Relaxed structures from a DFT study of Li on Al's site in InAl7N8 (Cm)

They can include metastable forms and reference structures, such as a clean host or a free molecule. Learned potentials proposed many of the starting structures, and made any amorphous part.

A periodic cell (Al55In8LiN64, charge -2), relaxed in r2SCAN:
128
Lattice="-10.1702 -6.3149 -0.003 10.1702 -6.3149 0.003 0.0301 -6.3149 10.9582" pbc="T T T"
In 0.002 -12.63 0.013
In -5.06 -9.484 0.003
Al -0.03 -9.478 0.042
N 1.924 -9.472 0.021
N -8.048 -6.315 0.002
Al -5.101 -6.315 0.033
N -3.152 -6.315 0.025
In -0.012 -6.315 0
N 2.097 -6.315 0.003
Al 5.065 -6.315 0.044
N 7.011 -6.315 0.02
Al -0.03 -3.151 0.042
N 1.924 -3.158 0.021
In -5.06 -3.146 0.003
Al -2.547 -11.044 0.986
Al 2.553 -11.047 0.958
N -0.656 -10.936 1.016
N -0.665 -8.007 1.017
Al -7.617 -7.897 0.955
Al -2.549 -7.901 0.964
Al 2.536 -7.891 0.955
Al 7.623 -7.9 0.989
N -5.737 -7.784 1.005
N 4.399 -7.778 1.001
N 4.399 -4.851 1.001
N -5.737 -4.846 1.005
Al -2.548 -4.728 0.964
Al 2.536 -4.739 0.955
N -0.664 -4.622 1.017
N -0.656 -1.693 1.016
N 1.922 -11.005 2.747
N -3.241 -10.933 2.678
N 6.93 -8.011 2.682
N -8.248 -7.94 2.744
Al 5.101 -7.882 2.744
Al 5.101 -4.748 2.744
Al -0.017 -14.204 2.775
Al -0.017 -11.055 2.774
Al 5.066 -11.069 2.765
Al -5.104 -7.876 2.761
N -3.186 -7.853 2.77
Al -0.016 -7.915 2.761
N 1.897 -7.906 2.763
N -3.186 -4.777 2.769
Al -0.016 -4.715 2.761
N 1.897 -4.724 2.763
N -0.712 -9.468 3.521
N -5.832 -6.315 3.514
N 4.37 -6.315 3.509
N -0.712 -3.162 3.521
Li -2.476 -12.631 3.646
Al -7.579 -9.475 3.65
Al -2.616 -9.493 3.631
Al 7.555 -9.452 3.635
Al 2.498 -6.315 3.65
N -0.367 -12.63 3.679
Al 2.413 -12.63 3.654
N -5.676 -9.467 3.671
Al 2.591 -9.47 3.653
N 4.495 -9.477 3.674
Al -2.502 -6.315 3.656
N -0.577 -6.315 3.668
In -4.981 -12.629 5.43
Al -0.028 -12.63 5.5
N 1.966 -12.63 5.54
N -8.044 -9.476 5.486
Al -5.09 -9.483 5.51
N -3.141 -9.466 5.51
In 0.011 -9.478 5.469
N 2.127 -9.469 5.489
Al 5.081 -9.461 5.513
N 7.029 -9.478 5.513
In 10.182 -9.467 5.472
In -5.085 -6.315 5.461
N -2.965 -6.315 5.49
Al -0.012 -6.315 5.514
N 1.935 -6.315 5.502
N -2.94 -12.63 5.62
Al -2.518 -14.192 6.438
Al 2.565 -14.211 6.437
Al -7.597 -11.055 6.423
Al -2.518 -11.067 6.438
Al 2.565 -11.049 6.437
Al 7.641 -11.049 6.432
Al -2.529 -7.895 6.429
Al 2.574 -7.889 6.426
N -0.628 -14.105 6.508
N -0.628 -11.154 6.508
N -5.729 -10.953 6.483
N 4.446 -10.932 6.498
N -5.725 -8.013 6.495
N 4.441 -7.991 6.486
N -0.646 -7.78 6.494
N -0.647 -4.85 6.495
Al 0.013 -14.192 8.237
N -8.244 -11.071 8.237
Al 0.013 -11.067 8.237
Al -5.068 -11.035 8.221
Al 5.095 -11.031 8.237
N 7.011 -11.037 8.245
Al -5.075 -7.914 8.234
N -3.16 -7.907 8.242
Al 0.01 -7.874 8.233
N 1.927 -7.874 8.241
Al 5.102 -7.91 8.224
Al 0.01 -4.756 8.234
N -3.159 -14.242 8.263
N 1.929 -14.193 8.252
N 1.929 -11.066 8.251
N -3.159 -11.017 8.263
N -0.693 -12.63 9.001
N -5.776 -9.477 9.001
N 4.395 -9.468 9.004
N -0.688 -6.315 9.005
Al -2.472 -15.788 9.132
N -0.548 -15.791 9.143
Al 2.508 -15.79 9.134
Al -7.556 -12.63 9.131
N -5.637 -12.63 9.138
Al -2.586 -12.63 9.124
Al 2.609 -12.63 9.137
N 4.528 -12.63 9.142
Al 7.59 -12.63 9.142
Al -2.473 -9.471 9.132
N -0.548 -9.468 9.143
Al 2.508 -9.471 9.134
N -2.924 -15.781 10.945
N -2.924 -9.478 10.945

A periodic cell (Al55In8LiN64, atomic moments summing to 1.4 μB), relaxed in r2SCAN with forces of up to 0.20 eV/Å left:
128
Lattice="-10.1702 -6.3149 -0.003 10.1702 -6.3149 0.003 0.0301 -6.3149 10.9582" pbc="T T T"
Al -0.02 -9.474 0.037
N 1.926 -9.479 0.03
N -8.046 -6.314 0.002
Al -5.099 -6.313 0.038
N -3.15 -6.319 0.028
In 0.004 -6.318 0
N 2.113 -6.316 0.008
Al 5.06 -6.32 0.036
N 7.011 -6.318 0.022
In -5.065 -3.155 0
Al -0.024 -3.159 0.036
N 1.93 -3.152 0.028
In 0.01 -0.007 0
Al -2.529 -11.056 0.914
Al 2.557 -11.053 0.954
N -0.659 -10.944 1.016
N -0.658 -8.01 1.02
Al -7.619 -7.89 0.952
Al -2.536 -7.892 0.96
Al 2.542 -7.894 0.956
Al 7.626 -7.912 0.964
N -5.74 -7.782 1.017
N 4.409 -7.782 1.001
N -5.737 -4.847 1.016
N 4.411 -4.847 0.999
Al -2.534 -4.736 0.96
Al 2.534 -4.737 0.952
N -0.652 -4.627 1.018
N -0.656 -1.694 1.011
N -3.267 -10.87 2.649
Al 0.002 -11 2.747
N 6.94 -8.004 2.679
Al 5.089 -7.896 2.739
Al -0.013 -1.631 2.744
N 1.913 -11.028 2.764
N -8.262 -7.914 2.762
Al -5.096 -7.871 2.76
N -3.178 -7.862 2.768
Al -0.002 -7.907 2.76
N 1.907 -7.912 2.767
Al -5.087 -4.755 2.76
N -3.173 -4.777 2.766
Al -0.004 -4.725 2.76
N 1.913 -4.722 2.766
Al 5.018 -4.744 2.752
N -0.708 -9.467 3.528
N -5.804 -6.315 3.522
N 4.386 -6.322 3.518
N -0.705 -3.17 3.524
Li -2.615 -12.713 3.649
Al 7.566 -9.468 3.64
N -0.358 -12.626 3.699
Al 2.476 -12.628 3.662
Al -7.584 -9.474 3.66
N -5.668 -9.462 3.673
Al 2.603 -9.466 3.661
N 4.509 -9.484 3.675
Al -2.586 -9.434 3.678
Al -2.488 -6.308 3.664
N -0.567 -6.318 3.668
Al 2.494 -6.32 3.655
In -5.01 -12.63 5.448
N 1.957 -12.628 5.524
In -10.144 -9.475 5.471
N -8.031 -9.474 5.491
Al -5.093 -9.476 5.523
N -3.139 -9.463 5.514
In 0.036 -9.47 5.481
N 2.143 -9.469 5.492
Al 5.086 -9.468 5.518
N 7.035 -9.474 5.511
In -5.065 -6.314 5.475
N -2.953 -6.315 5.492
Al -0.003 -6.314 5.519
N 1.948 -6.315 5.505
N -2.931 -12.614 5.611
Al 0.002 -12.627 5.576
Al -2.503 -14.217 6.441
Al 2.568 -14.213 6.447
Al -7.596 -11.055 6.432
Al 7.651 -11.051 6.437
Al 2.572 -11.044 6.446
Al -2.518 -7.885 6.443
Al 2.577 -7.888 6.434
N -0.626 -14.111 6.511
N -0.626 -11.145 6.514
N -5.718 -10.951 6.487
Al -2.506 -11.034 6.458
N 4.449 -10.935 6.497
N -5.725 -8.007 6.496
N 4.455 -7.994 6.487
N -0.638 -7.781 6.496
N -0.639 -4.849 6.497
N -8.242 -11.068 8.24
Al -5.071 -11.037 8.234
Al 5.096 -11.031 8.239
N 7.011 -11.035 8.247
Al -5.076 -7.915 8.238
N -3.16 -7.91 8.244
Al 0.014 -7.874 8.237
N 1.93 -7.875 8.241
Al 5.099 -7.905 8.233
Al 0.013 -4.756 8.238
N -3.158 -14.23 8.255
Al 0.017 -14.195 8.251
N 1.929 -14.193 8.253
Al 0.019 -11.064 8.252
N 1.931 -11.067 8.252
N -3.159 -11.025 8.259
N -0.689 -12.63 9.004
N -5.775 -9.478 9
N 4.394 -9.466 8.997
N -0.688 -6.315 9.003
Al -2.472 -15.79 9.126
Al 2.51 -15.79 9.137
Al -7.555 -12.629 9.126
N -5.635 -12.63 9.148
Al -2.578 -12.627 9.133
Al 2.613 -12.63 9.138
N 4.534 -12.629 9.144
Al 7.593 -12.633 9.133
Al -2.47 -9.472 9.133
N -0.546 -9.468 9.146
Al 2.508 -9.469 9.134
N -0.552 -15.792 9.15
N -2.928 -9.489 10.946
In -5.051 -15.784 10.95
N -2.94 -15.777 10.956

A periodic cell (Al55In8LiN64, charge +2), relaxed in r2SCAN with forces of up to 0.26 eV/Å left:
128
Lattice="-10.1702 -6.3149 -0.003 10.1702 -6.3149 0.003 0.0301 -6.3149 10.9582" pbc="T T T"
In 0.055 -12.599 0.01
Al -0.016 -9.468 0.032
N 1.944 -9.47 0.026
In 5.058 -9.469 0.008
N -8.025 -6.319 0.004
Al -5.099 -6.324 0.028
N -3.149 -6.311 0
N 2.118 -6.322 0.007
Al 5.039 -6.299 0.043
N 7.005 -6.303 0.022
N -2.991 -3.172 0.002
Al 0.007 -3.18 0.037
N 1.928 -3.154 0.016
Al 7.761 -7.872 0.588
Al -2.536 -7.892 0.942
Al 2.566 -11.051 0.957
Al -2.535 -10.998 0.957
N -0.652 -10.93 1.012
N -0.654 -8.005 1.011
Al -7.605 -7.899 0.956
Al 2.54 -7.891 0.958
N -5.732 -7.784 1.005
N 4.458 -7.773 1.049
N -5.724 -4.853 1.008
Al -2.534 -4.754 0.957
N 4.399 -4.837 0.992
Al 2.535 -4.734 0.951
N -0.666 -4.624 1.008
N -0.663 -1.689 1.022
Al -5.096 -11.013 2.721
N -3.255 -10.914 2.654
N -8.263 -7.925 2.747
Al -5.096 -7.865 2.75
N -3.178 -7.846 2.747
Al -0.018 -4.713 2.749
Al -0.007 -14.201 2.788
Al 0.014 -11.037 2.758
N 1.937 -11.014 2.753
Al -0.004 -7.913 2.75
N 1.924 -7.907 2.772
Al 4.874 -7.817 2.831
Al -5.102 -4.77 2.753
N -3.182 -4.766 2.763
N 1.879 -4.697 2.756
Li -2.314 -12.309 3.491
N -0.704 -9.469 3.517
N -5.815 -6.311 3.522
N 4.303 -6.229 3.52
N -0.737 -3.152 3.534
Al -7.58 -9.464 3.643
Al -2.602 -9.459 3.59
N -0.428 -12.615 3.674
Al 2.448 -12.633 3.654
Al 2.579 -9.481 3.66
N 4.529 -9.473 3.687
N -5.675 -9.444 3.667
N 6.734 -7.892 3.682
Al -2.481 -6.347 3.65
N -0.56 -6.313 3.668
Al 2.433 -6.278 3.652
Al 7.61 -9.674 3.82
N 6.917 -7.266 4.793
In 5.051 -6.26 5.44
Al 0.008 -12.658 5.478
N 1.949 -12.643 5.531
N -8.024 -9.483 5.488
Al -5.118 -9.453 5.492
N -3.157 -9.471 5.483
In 0.045 -9.498 5.45
N 2.149 -9.49 5.497
N -2.952 -6.376 5.476
In -5.07 -6.328 5.465
Al 0.006 -6.345 5.519
N 1.954 -6.324 5.515
In 0.052 -3.192 5.483
N 7.017 -9.722 5.604
Al 5.072 -9.542 5.551
Al -2.495 -14.486 6.422
Al 2.572 -14.214 6.442
Al -7.613 -11.057 6.441
Al 2.564 -11.077 6.447
Al -2.51 -7.891 6.432
Al 2.576 -7.903 6.431
N -0.683 -14.11 6.467
N -0.704 -11.203 6.475
Al 7.678 -11.195 6.5
N 4.427 -10.978 6.519
N -5.704 -10.928 6.497
N -5.722 -8.011 6.5
N 4.489 -8.002 6.46
N -0.635 -7.821 6.496
N -0.617 -4.889 6.509
Al -2.46 -10.753 6.59
N -3.155 -14.236 8.175
Al 0.006 -14.203 8.222
N 1.917 -14.2 8.238
N -8.228 -11.081 8.246
Al 0.012 -11.096 8.241
N 1.91 -11.077 8.244
Al -5.081 -7.916 8.237
N -3.152 -7.931 8.245
Al 0.026 -7.893 8.236
N 1.941 -7.886 8.236
Al 5.1 -7.92 8.224
Al 0.03 -4.775 8.248
Al 5.091 -11.055 8.25
N 7.01 -11.069 8.271
Al -5.098 -11.039 8.251
N -3.175 -11.039 8.252
N -0.695 -12.647 8.99
N -5.776 -9.475 9.004
N 4.401 -9.477 8.986
N -0.683 -6.342 9.019
Al -2.461 -15.808 9.119
N -0.545 -15.801 9.127
Al 2.5 -15.789 9.133
Al -2.571 -12.661 9.113
Al -7.546 -12.644 9.13
N -5.624 -12.641 9.13
Al 2.602 -12.642 9.134
Al 7.602 -12.631 9.119
Al -2.474 -9.48 9.139
N -0.566 -9.49 9.144
Al 2.514 -9.481 9.127
N 4.526 -12.647 9.156
In -5.037 -15.786 10.946
N -2.928 -15.762 10.916
In 0.036 -12.636 10.95

A periodic cell (Al55In8LiN64, charge -1, atomic moments summing to 0.7 μB), relaxed in r2SCAN with forces of up to 0.11 eV/Å left:
128
Lattice="-10.1702 -6.3149 -0.003 10.1702 -6.3149 0.003 0.0301 -6.3149 10.9582" pbc="T T T"
Al -0.025 -9.477 0.039
N 1.927 -9.476 0.025
In -10.166 -6.315 -0.001
N -8.049 -6.315 -0.002
Al -5.1 -6.315 0.034
N -3.151 -6.315 0.024
In -0.004 -6.315 0.002
N 2.105 -6.315 0.004
Al 5.065 -6.315 0.038
N 7.013 -6.315 0.02
Al -0.025 -3.153 0.039
N 1.927 -3.154 0.025
Al 2.549 -11.053 0.955
Al -2.552 -11.04 0.972
N -0.66 -10.94 1.013
N -0.66 -8.009 1.018
Al -7.621 -7.891 0.951
Al -2.543 -7.899 0.959
Al 2.542 -7.892 0.952
Al 7.619 -7.905 0.974
N -5.742 -7.783 1.009
N 4.408 -7.781 0.997
N -5.742 -4.847 1.009
N 4.407 -4.848 0.998
Al -2.542 -4.731 0.959
Al 2.542 -4.738 0.952
N -0.659 -4.621 1.017
N -0.66 -1.69 1.012
N -3.231 -10.933 2.678
N 6.94 -8.012 2.681
Al 5.098 -7.888 2.736
Al 5.098 -4.741 2.736
Al -0.023 -11.007 2.752
N 1.906 -11.03 2.764
N -8.264 -7.916 2.76
Al -5.09 -7.875 2.756
N -3.178 -7.852 2.766
Al -0.008 -7.909 2.759
N 1.906 -7.909 2.763
Al -5.09 -4.755 2.755
N -3.178 -4.777 2.766
Al -0.008 -4.721 2.759
N 1.906 -4.721 2.763
Al -0.023 -1.624 2.752
N -0.711 -9.46 3.528
N -5.805 -6.315 3.518
N 4.386 -6.315 3.504
N -0.71 -3.17 3.528
Li -2.629 -12.629 3.6
Al -2.613 -9.481 3.633
Al 7.558 -9.464 3.636
Al 2.506 -6.315 3.65
N -0.36 -12.631 3.703
Al 2.474 -12.63 3.66
Al -7.576 -9.476 3.655
N -5.671 -9.462 3.665
Al 2.593 -9.468 3.658
N 4.499 -9.483 3.667
Al -2.492 -6.315 3.656
N -0.567 -6.315 3.666
In -4.977 -12.629 5.422
N 1.96 -12.63 5.525
N -8.033 -9.476 5.488
Al -5.085 -9.477 5.506
N -3.136 -9.467 5.507
In 0.026 -9.466 5.476
N 2.138 -9.468 5.491
Al 5.085 -9.466 5.509
N 7.034 -9.478 5.51
In -5.066 -6.315 5.47
N -2.954 -6.315 5.489
Al -0.004 -6.315 5.514
N 1.946 -6.315 5.5
In 0.026 -3.164 5.476
N -2.903 -12.63 5.61
Al -0.01 -12.63 5.566
Al -2.503 -14.215 6.446
Al 2.571 -14.215 6.442
Al -7.587 -11.059 6.423
Al 7.651 -11.052 6.433
Al -2.504 -11.044 6.446
Al 2.57 -11.044 6.442
Al -2.519 -7.893 6.43
Al 2.584 -7.885 6.426
N -0.62 -14.115 6.514
N -0.62 -11.144 6.514
N -5.709 -10.957 6.475
N 4.448 -10.933 6.494
N -5.722 -8.011 6.492
N 4.462 -7.987 6.478
N -0.639 -7.777 6.496
N -0.639 -4.853 6.496
Al 0.02 -14.196 8.249
N -8.237 -11.07 8.234
Al 0.02 -11.063 8.249
Al -5.064 -11.038 8.222
Al 5.097 -11.031 8.236
N 7.012 -11.037 8.241
Al -5.073 -7.914 8.233
N -3.158 -7.908 8.238
Al 0.016 -7.873 8.235
N 1.934 -7.874 8.237
Al 5.106 -7.907 8.225
Al 0.015 -4.756 8.235
N -3.153 -14.238 8.255
N 1.933 -14.194 8.252
N 1.933 -11.065 8.252
N -3.153 -11.022 8.256
N -0.687 -12.63 9.002
N -5.771 -9.479 8.996
N 4.399 -9.465 8.998
N -0.685 -6.315 9.003
Al -2.469 -15.792 9.128
N -0.545 -15.793 9.146
Al 2.513 -15.792 9.134
Al -7.552 -12.63 9.126
N -5.633 -12.63 9.14
Al -2.58 -12.63 9.126
Al 2.614 -12.63 9.137
N 4.532 -12.63 9.14
Al 7.592 -12.63 9.138
Al -2.47 -9.469 9.128
N -0.546 -9.467 9.146
Al 2.513 -9.467 9.134
N -2.926 -15.778 10.941
N -2.926 -9.482 10.941
In -5.034 -15.792 10.955
In -5.034 -9.469 10.955

A periodic cell (Al55In8LiN64, charge +1, atomic moments summing to 0.7 μB), relaxed in r2SCAN:
128
Lattice="-10.1702 -6.3149 -0.003 10.1702 -6.3149 0.003 0.0301 -6.3149 10.9582" pbc="T T T"
In 0.049 -12.605 0.019
Al -0.012 -9.465 0.037
N 1.951 -9.468 0.033
In 5.061 -9.467 0.021
N -8.027 -6.322 0.01
Al -5.097 -6.324 0.034
N -3.147 -6.308 0.004
In 0.012 -6.321 0
N 2.125 -6.328 0.019
N 7.011 -6.302 0.034
N -2.985 -3.159 0.023
Al 0.002 -3.177 0.047
N 1.928 -3.16 0.024
Al 5.046 -6.307 0.063
Al 7.738 -7.864 0.686
Al -2.536 -7.888 0.948
Al 2.567 -11.052 0.964
Al -2.533 -10.991 0.961
N -0.649 -10.927 1.012
N -0.655 -8.004 1.016
Al -7.604 -7.903 0.963
Al 2.558 -7.893 0.983
N -5.73 -7.786 1.008
N -5.724 -4.857 1.013
N 4.403 -4.841 1.004
Al -2.536 -4.748 0.97
Al 2.539 -4.739 0.964
N -0.663 -4.627 1.017
N -0.659 -1.69 1.031
N 4.476 -7.777 1.082
Al -5.087 -11.03 2.738
N -3.248 -10.905 2.654
Al -0.004 -14.206 2.798
Al 5.057 -11.077 2.771
Al 0.017 -11.035 2.761
N 1.934 -11.013 2.752
N -8.255 -7.936 2.751
Al -5.098 -7.866 2.757
Al -0.006 -7.911 2.758
N 1.913 -7.908 2.782
N -3.178 -7.837 2.753
N -3.185 -4.747 2.771
Al -0.015 -4.715 2.762
N 1.884 -4.709 2.766
Al 4.962 -7.835 2.877
Li -2.31 -12.371 3.469
N -0.707 -9.467 3.521
N -5.821 -6.315 3.527
N 4.314 -6.244 3.538
N -0.726 -3.159 3.542
Al -2.604 -9.459 3.595
N 6.798 -7.847 3.58
N -0.384 -12.611 3.669
Al 2.432 -12.634 3.659
Al -7.576 -9.472 3.651
Al 2.583 -9.484 3.666
N 4.496 -9.49 3.695
N -5.672 -9.45 3.672
Al -2.49 -6.327 3.658
N -0.569 -6.314 3.675
Al 2.453 -6.291 3.665
Al 7.593 -9.598 3.805
N 7.002 -7.193 4.802
In -5.034 -12.608 5.437
Al 0.002 -12.662 5.479
N 1.951 -12.645 5.542
N -8.02 -9.491 5.497
Al -5.119 -9.465 5.498
N -3.157 -9.469 5.49
In 0.035 -9.501 5.456
N 2.133 -9.495 5.505
Al 5.073 -9.527 5.545
N -2.959 -6.374 5.485
In -5.078 -6.326 5.469
Al 0.002 -6.346 5.524
N 1.942 -6.33 5.521
In 0.049 -3.196 5.491
N 7.014 -9.711 5.597
Al -2.509 -14.443 6.371
Al 2.572 -14.218 6.448
Al -7.598 -11.074 6.437
Al -2.516 -7.892 6.44
Al 2.576 -7.907 6.435
N -0.674 -14.114 6.476
N -0.706 -11.207 6.483
Al 7.67 -11.18 6.495
Al 2.565 -11.075 6.453
N -5.692 -10.954 6.492
N 4.429 -10.974 6.526
N -5.721 -8.018 6.506
N 4.465 -8.004 6.469
N -0.641 -7.822 6.504
N -0.622 -4.892 6.516
Al -2.471 -10.779 6.577
N -3.154 -14.228 8.164
Al 0.007 -14.205 8.224
N 1.921 -14.202 8.247
N -8.223 -11.084 8.249
Al 0.01 -11.096 8.245
Al -5.095 -11.045 8.25
Al -5.079 -7.918 8.243
Al 0.024 -7.893 8.242
N 1.936 -7.889 8.246
Al 5.095 -7.924 8.217
N 1.911 -11.081 8.254
Al 5.094 -11.054 8.256
N 7.012 -11.07 8.278
N -3.171 -11.035 8.259
N -3.152 -7.929 8.255
Al 0.032 -4.777 8.251
N -0.691 -12.648 8.999
N -5.771 -9.479 9.01
N 4.402 -9.48 8.999
N -0.68 -6.341 9.024
Al -2.462 -15.798 9.109
N -0.541 -15.801 9.132
Al 2.505 -15.792 9.139
Al -2.57 -12.662 9.114
Al -7.546 -12.648 9.136
N -5.624 -12.645 9.137
Al 2.606 -12.645 9.144
Al 7.604 -12.633 9.134
Al 2.516 -9.483 9.135
N 4.53 -12.651 9.168
Al -2.473 -9.473 9.155
N -0.564 -9.491 9.152
N -2.925 -15.755 10.913
In -5.032 -15.792 10.955

A periodic cell (Al27In4LiN32, charge +2), relaxed in r2SCAN with forces of up to 0.49 eV/Å left:
64
Lattice="-5.0701 6.3149 5.4776 5.0701 6.3149 -5.4776 -5.1002 6.3149 -5.4806" pbc="T T T"
Al 0.045 10.828 -8.289
N -0.753 9.457 -7.398
Al -2.654 9.447 -7.306
Al -2.654 15.812 -7.306
N -1.761 12.628 -7.154
N -0.571 12.628 -7.19
N -3.019 6.315 -5.462
In 5.049 6.315 -5.476
N 2.099 9.501 -5.452
Al -0.051 6.314 -5.405
N 1.899 6.315 -5.423
N -3.201 9.455 -5.437
In -0.003 9.464 -5.446
In -4.818 12.629 -5.383
N -3.2 15.804 -5.437
Al -2.568 7.867 -4.527
Al 2.508 7.909 -4.504
N -5.774 8.005 -4.454
N -5.774 17.254 -4.454
N -0.713 7.786 -4.448
Al -2.586 10.919 -4.428
N -5.724 10.962 -4.45
N -0.741 11.164 -4.442
N -5.723 14.298 -4.45
Al -2.586 14.339 -4.428
N 1.798 4.564 -2.797
Al -5.025 8.118 -2.812
N 1.797 8.066 -2.797
N -3.177 4.744 -2.683
Al -0.073 4.69 -2.714
N -3.177 7.886 -2.683
Al -0.074 7.94 -2.715
N -3.22 11.02 -2.669
Al -5.134 11.065 -2.684
Al -0.039 11.068 -2.676
Al -5.134 14.195 -2.684
N -3.22 14.24 -2.669
Li 1.623 6.315 -2.087
N -0.599 6.315 -1.877
N -5.823 9.488 -1.92
N -0.752 12.629 -1.945
N -0.628 3.136 -1.79
Al -2.519 3.16 -1.776
Al -2.525 6.315 -1.771
Al -2.519 9.47 -1.776
N -0.627 9.494 -1.79
Al -7.617 12.63 -1.81
N -5.695 12.63 -1.776
Al -2.633 12.63 -1.788
Al -0.053 3.168 0.036
N -2.971 9.443 0.026
In -5.072 9.481 0.031
Al -0.052 9.462 0.036
N -3.144 6.315 0.056
Al -5.001 6.314 0.305
Al -2.499 4.738 0.984
N -5.811 7.781 1.035
Al -2.498 7.892 0.983
Al -2.563 11.036 0.973
Al -7.639 11.078 0.95
N -5.784 11.157 1.03
N -3.194 4.781 2.768
N -3.194 7.849 2.767
Al -5.109 7.876 2.803

A periodic cell (Al27In4LiN32, charge +4), relaxed in HSE06 with forces of up to 0.46 eV/Å left:
64
Lattice="-5.0701 6.3149 5.4776 5.0701 6.3149 -5.4776 -5.1002 6.3149 -5.4806" pbc="T T T"
Al 0.036 11.048 -8.176
N -0.708 9.489 -7.412
N -3.03 11.936 -7.425
Al -2.663 15.823 -7.346
Al 2.531 9.405 -7.161
N -0.198 12.647 -7.246
Al -2.484 9.171 -7.115
Li -1.964 13.464 -6.944
N -3.011 6.345 -5.499
N -3.188 15.799 -5.464
Al -0.035 6.325 -5.429
N 1.919 6.32 -5.434
N -3.178 9.442 -5.429
Al -5.14 9.455 -5.432
In 0.026 9.486 -5.433
N 2.102 9.482 -5.391
Al -5.114 15.8 -5.448
Al -2.521 7.827 -4.482
N -0.667 7.795 -4.474
N -5.758 8.01 -4.452
N -0.734 11.186 -4.459
Al 2.536 7.891 -4.44
N -5.692 10.937 -4.447
N -5.696 14.338 -4.442
N -5.723 17.275 -4.435
Al -2.477 10.707 -4.287
Al -2.485 14.603 -4.266
N -2.998 4.669 -2.726
Al -0.843 4.758 -2.716
N 1.957 4.827 -2.715
Al -5.039 7.95 -2.75
Al -0.023 7.904 -2.719
N -3.156 7.986 -2.734
N 1.84 7.957 -2.712
Al -5.117 11.024 -2.676
Al -0.025 11.095 -2.688
Al -5.101 14.207 -2.691
N -3.202 11.024 -2.642
N -3.209 14.229 -2.64
N -0.84 6.398 -1.954
N -5.832 9.449 -1.937
N -0.727 12.649 -1.944
N -0.62 3.149 -1.795
Al -2.84 6.396 -1.766
Al -2.474 9.441 -1.779
N -0.587 9.508 -1.789
Al -7.587 12.599 -1.83
N -5.672 12.632 -1.806
Al -2.597 12.632 -1.812
In -0.002 0.044 0
In -0.265 6.32 -0.025
In -5.061 9.474 -0.013
N -2.966 9.451 0.037
Al -5.023 6.304 0.09
N -3.085 6.329 0.141
Al -2.414 11.065 0.674
Al -7.659 11.096 0.836
Al -2.517 4.724 1.017
N -5.821 7.773 0.99
Al -2.507 7.919 1.013
N -5.779 11.155 0.96
N -3.191 4.783 2.777
Al -5.103 7.879 2.772
N -3.184 7.878 2.784

A periodic cell (Al27In4LiN32, charge +3, net moment 1 μB), relaxed in HSE06 with forces of up to 0.33 eV/Å left:
64
Lattice="-5.0701 6.3149 5.4776 5.0701 6.3149 -5.4776 -5.1002 6.3149 -5.4806" pbc="T T T"
Al 0.025 11.06 -8.162
N -2.956 11.896 -7.537
N -0.712 9.487 -7.401
Al -2.656 15.833 -7.343
Al 2.528 9.423 -7.187
N -0.329 12.639 -7.244
Al -2.494 9.17 -7.117
Li -2.093 13.394 -6.931
N -3.007 6.344 -5.485
In -5.096 6.362 -5.473
In -4.978 12.64 -5.473
N -3.189 15.806 -5.457
Al -0.04 6.326 -5.42
N 1.919 6.322 -5.434
N -3.183 9.449 -5.424
Al -5.151 9.473 -5.419
In 0.021 9.49 -5.415
N 2.107 9.495 -5.404
Al -5.12 15.787 -5.444
Al -2.535 7.846 -4.467
N -0.676 7.79 -4.454
N -5.697 10.977 -4.461
N -0.741 11.188 -4.454
N -5.698 14.309 -4.456
Al 2.533 7.907 -4.444
N -5.758 8.016 -4.443
Al -2.537 10.846 -4.362
N -5.724 17.27 -4.435
Al -2.545 14.472 -4.336
N -3.019 4.704 -2.704
N 1.899 4.742 -2.747
Al -0.753 4.77 -2.683
Al -5.07 7.928 -2.719
Al -0.025 7.9 -2.699
N -3.17 7.952 -2.708
N 1.831 7.984 -2.727
Al -5.125 11.032 -2.686
N -3.208 11.03 -2.65
Al -0.032 11.094 -2.696
Al -5.112 14.212 -2.696
N -3.217 14.241 -2.643
N -0.775 6.385 -1.863
N -5.826 9.464 -1.93
N -0.733 12.65 -1.937
N -0.616 3.147 -1.788
Al -2.489 9.448 -1.804
N -0.597 9.511 -1.789
Al -7.593 12.598 -1.826
N -5.678 12.637 -1.794
Al -2.61 12.642 -1.817
Al -2.724 6.395 -1.73
N -2.965 9.441 0.023
In -5.071 9.474 0.006
Al -5.058 6.309 0.077
N -3.14 6.334 0.121
Al -2.41 11.056 0.652
Al -7.656 11.088 0.874
Al -2.5 4.765 0.986
N -5.822 7.778 1.003
Al -2.488 7.885 0.985
N -5.773 11.163 0.99
N -3.188 4.788 2.764
Al -5.109 7.88 2.766
N -3.181 7.871 2.775
